bare m-HfO₂(001) in a rearranged geometry after 1:2 exchange of oxygen for fluorine at 5.7 O sites/nm², A = 1.05 nm² per surface cell by r²SCAN+rVV10 => Bader charge state (average net charge) of newly added F attached to 2 Hf -0.75 e, ⟨d(F–Hf)⟩ for added F bonded to 2 Hf 2.095 Å
Cl-terminated Si(111) (one Cl per top Si atom) with 0.9 Cl per nm² replaced by F, A = 1.15 nm² per surface cell by r²SCAN+rVV10 => Bader charge state (average net charge) of newly added F attached to 1 Si -0.87 e, ⟨d(F–Si)⟩ for added F bonded to 1 Si 1.604 Å